Computed values

Calculations on H migration by the interstitial mechanism in diamond-cubic Ge (space group Fd-3m) (path: the lowest for long-range travel, charge -1) with PBEsol (remark: the same calculation in r2SCAN missed its lab check) yield a ΔP_min, lowest principal value of the transition-state elastic dipole tensor less the orientational average of the ground-state one (P > 0 for expansion) of -1.0 eV, a middle principal value of the elastic dipole difference between the transition state and the orientational average of the ground state, positive for expansion of 2.0 eV and a ΔP_max, largest principal elastic dipole of the transition state after subtracting the orientation-averaged ground-state dipole (positive for dilatation of the crystal) of 2.0 eV.
With HSE06, we obtain for vacancy-mediated B diffusion on the Si sublattice in c-Si (path: the lowest for long-range travel, charge 0) (remark: a rival form or path lies close; the same calculation in r2SCAN missed its lab check) a ΔP_min, lowest principal value of the transition-state elastic dipole tensor less the orientational average of the ground-state one (P > 0 for expansion) of -17.2 eV, a middle principal value of the elastic dipole difference between the transition state and the orientational average of the ground state, positive for expansion of -5.5 eV and a ΔP_max, largest principal elastic dipole of the transition state after subtracting the orientation-averaged ground-state dipole (positive for dilatation of the crystal) of 6.3 eV.
With PBEsol, we obtain for Ag interstitial migration in β-N4Si3 (space group P63/m, #176) (path: the lowest for long-range travel along one line, charge +1) (remark: not checked against measurements) a ΔP_min, lowest principal value of the transition-state elastic dipole tensor less the orientational average of the ground-state one (P > 0 for expansion) of -0.4 eV, a middle principal value of the elastic dipole difference between the transition state and the orientational average of the ground state, positive for expansion of 0.3 eV and a ΔP_max, largest principal elastic dipole of the transition state after subtracting the orientation-averaged ground-state dipole (positive for dilatation of the crystal) of 0.3 eV.
With PBEsol, we obtain for Ni interstitial migration in o-HfO2 (space group Pca21, #29) (path: the lowest for long-range travel along one line, charge 0) (remark: not checked against measurements) a ΔP_min, lowest principal value of the transition-state elastic dipole tensor less the orientational average of the ground-state one (P > 0 for expansion) of -1.9 eV, a middle principal value of the elastic dipole difference between the transition state and the orientational average of the ground state, positive for expansion of 0.9 eV and a ΔP_max, largest principal elastic dipole of the transition state after subtracting the orientation-averaged ground-state dipole (positive for dilatation of the crystal) of 12.7 eV.
Calculations on H interstitial migration in cubic O3Y2 (space group Ia-3, #206) (path: the lowest for long-range travel, charge +1) with PBEsol (remark: not checked against measurements) yield a ΔP_min, lowest principal value of the transition-state elastic dipole tensor less the orientational average of the ground-state one (P > 0 for expansion) of -3.6 eV, a middle principal value of the elastic dipole difference between the transition state and the orientational average of the ground state, positive for expansion of -0.3 eV and a ΔP_max, largest principal elastic dipole of the transition state after subtracting the orientation-averaged ground-state dipole (positive for dilatation of the crystal) of 6.4 eV.
Calculations on W migration by the vacancy mechanism in Nb (space group Im-3m) (path: the lowest for long-range travel, on Nb's site, paired with a vacancy of Nb) with PBEsol (remark: a rival form or path lies close; an unconfirmed saddle; this method missed its lab check) yield a ΔP_min, lowest principal value of the transition-state elastic dipole tensor less the orientational average of the ground-state one (P > 0 for expansion) of -4.8 eV, a middle principal value of the elastic dipole difference between the transition state and the orientational average of the ground state, positive for expansion of 2.1 eV and a ΔP_max, largest principal elastic dipole of the transition state after subtracting the orientation-averaged ground-state dipole (positive for dilatation of the crystal) of 2.1 eV.
With PBEsol, we obtain for P interstitial migration in cubic AsB (path: the lowest for long-range travel, charge -1) (remark: not checked against measurements) a ΔP_min, lowest principal value of the transition-state elastic dipole tensor less the orientational average of the ground-state one (P > 0 for expansion) of -9.6 eV, a middle principal value of the elastic dipole difference between the transition state and the orientational average of the ground state, positive for expansion of -0.6 eV and a ΔP_max, largest principal elastic dipole of the transition state after subtracting the orientation-averaged ground-state dipole (positive for dilatation of the crystal) of 12.4 eV.
Calculations on vacancy-mediated Zn diffusion on the Ti sublattice in osbornite (NTi) (path: the lowest for long-range travel) with PBEsol (remark: a rival form or path lies close; not checked against measurements) yield a ΔP_min, lowest principal value of the transition-state elastic dipole tensor less the orientational average of the ground-state one (P > 0 for expansion) of 4.6 eV, a middle principal value of the elastic dipole difference between the transition state and the orientational average of the ground state, positive for expansion of 8.8 eV and a ΔP_max, largest principal elastic dipole of the transition state after subtracting the orientation-averaged ground-state dipole (positive for dilatation of the crystal) of 23.2 eV.
With HSE06, we obtain for Ag interstitial migration in corundum (Al2O3) (path: the lowest for long-range travel, charge +2) (remark: a rival form or path lies close; the supercell may bias an open shell's anisotropy; not checked against measurements) a ΔP_min, lowest principal value of the transition-state elastic dipole tensor less the orientational average of the ground-state one (P > 0 for expansion) of -1.1 eV, a middle principal value of the elastic dipole difference between the transition state and the orientational average of the ground state, positive for expansion of 4.0 eV and a ΔP_max, largest principal elastic dipole of the transition state after subtracting the orientation-averaged ground-state dipole (positive for dilatation of the crystal) of 19.6 eV.
Calculations on vacancy-mediated Mg diffusion on the Ru sublattice in hcp Ru (path: the lowest for long-range travel) with PBEsol (remark: a rival form or path lies close; this method missed its lab check) yield a ΔP_min, lowest principal value of the transition-state elastic dipole tensor less the orientational average of the ground-state one (P > 0 for expansion) of -1.8 eV, a middle principal value of the elastic dipole difference between the transition state and the orientational average of the ground state, positive for expansion of -0.9 eV and a ΔP_max, largest principal elastic dipole of the transition state after subtracting the orientation-averaged ground-state dipole (positive for dilatation of the crystal) of 12.3 eV.
Calculations on Ag interstitial migration in wurtzite AlN (space group P63mc, #186) (path: the lowest for long-range travel within one plane, charge +1) with PBEsol (remark: not checked against measurements) yield a ΔP_min, lowest principal value of the transition-state elastic dipole tensor less the orientational average of the ground-state one (P > 0 for expansion) of 1.1 eV, a middle principal value of the elastic dipole difference between the transition state and the orientational average of the ground state, positive for expansion of 3.5 eV and a ΔP_max, largest principal elastic dipole of the transition state after subtracting the orientation-averaged ground-state dipole (positive for dilatation of the crystal) of 4.8 eV.
Calculations on W migration by the interstitial mechanism in 4H-SiC (space group P63mc) (path: the lowest for long-range travel within one plane, charge 0) with PBEsol (remark: a rival form or path lies close; not checked against measurements) yield a ΔP_min, lowest principal value of the transition-state elastic dipole tensor less the orientational average of the ground-state one (P > 0 for expansion) of -7.4 eV, a middle principal value of the elastic dipole difference between the transition state and the orientational average of the ground state, positive for expansion of 3.6 eV and a ΔP_max, largest principal elastic dipole of the transition state after subtracting the orientation-averaged ground-state dipole (positive for dilatation of the crystal) of 27.5 eV.
With DD-r2SCAN, we obtain for vacancy-mediated P diffusion on the N sublattice in alpha-GaN (path: the lowest for long-range travel, charge +1) (remark: a rival form or path lies close; not checked against measurements) a ΔP_min, lowest principal value of the transition-state elastic dipole tensor less the orientational average of the ground-state one (P > 0 for expansion) of -3.9 eV, a middle principal value of the elastic dipole difference between the transition state and the orientational average of the ground state, positive for expansion of 0.0 eV and a ΔP_max, largest principal elastic dipole of the transition state after subtracting the orientation-averaged ground-state dipole (positive for dilatation of the crystal) of 14.4 eV.
With HSE06, we obtain for vacancy-mediated In diffusion on the Mg sublattice in rock-salt MgO (path: the lowest for long-range travel, charge -1) (remark: a rival form or path lies close; not checked against measurements) a ΔP_min, lowest principal value of the transition-state elastic dipole tensor less the orientational average of the ground-state one (P > 0 for expansion) of -5.6 eV, a middle principal value of the elastic dipole difference between the transition state and the orientational average of the ground state, positive for expansion of -1.7 eV and a ΔP_max, largest principal elastic dipole of the transition state after subtracting the orientation-averaged ground-state dipole (positive for dilatation of the crystal) of 15.8 eV.
With HSE06, we obtain for Mn interstitial migration in c-In2O3 (path: the lowest for long-range travel, charge +3) (remark: depends on the cell's size; a rival form or path lies close; the supercell may bias an open shell's anisotropy; not checked against measurements) a ΔP_min, lowest principal value of the transition-state elastic dipole tensor less the orientational average of the ground-state one (P > 0 for expansion) of 3.5 eV, a middle principal value of the elastic dipole difference between the transition state and the orientational average of the ground state, positive for expansion of 5.9 eV and a ΔP_max, largest principal elastic dipole of the transition state after subtracting the orientation-averaged ground-state dipole (positive for dilatation of the crystal) of 7.1 eV.
Calculations on Ag interstitial migration in cubic diamond (C) (path: the lowest for long-range travel, charge +1) with PBEsol (remark: the same calculation in r2SCAN missed its lab check) yield a ΔP_min, lowest principal value of the transition-state elastic dipole tensor less the orientational average of the ground-state one (P > 0 for expansion) of -33.2 eV, a middle principal value of the elastic dipole difference between the transition state and the orientational average of the ground state, positive for expansion of -0.9 eV and a ΔP_max, largest principal elastic dipole of the transition state after subtracting the orientation-averaged ground-state dipole (positive for dilatation of the crystal) of 35.7 eV.